First-principles data

Compound; System; Method; Remark; log10 of the ratio of the uptake rate on bare Si to that on SiO2 at 250 °C; log10 of the ratio of the uptake rate on bare Si to that on SiO2 at 400 °C; log10 of the ratio of the uptake rate on bare Si to that on SiO2 at 550 °C
bare Si(100), with buckled dimers (p(2×2)) versus amorphous SiO2 with 4.1 OH per nm²; initial uptake of SnCl4 with no inhibitor, precursor at 10 Pa; transition-state theory on r2SCAN+rVV10 (no better than guessing on published processes); "this method missed its lab check on sticking probabilities; first steps on ideal surfaces, not a film's selectivity; one patch of a glass that a learned potential made; the slab has a lower form; this approach missed its lab check on selectivity; uptake on SiO2 may be too low; uptake on bare Si may be too high"; 4.3; 4.3; 4.2